Calculated properties

According to r2SCAN+rVV10//rev-vdW-DF2, the reaction MoOCl4* + Zn* → MoOCl3* + ZnCl* on Mo(110) (remark: this method puts whole depositions too far uphill) has a reaction energy with each species adsorbed separately of -0.46 eV.
According to RPBE//rev-vdW-DF2, *SiHN(C(CH3)(NCH3))(CH3) → *Me-amd + *SiH over Ru(10-11) (Me-amd: N,N'-dimethylacetamidinate) (remark: not checked against measurements) has a reaction energy with each species adsorbed separately of -0.62 eV.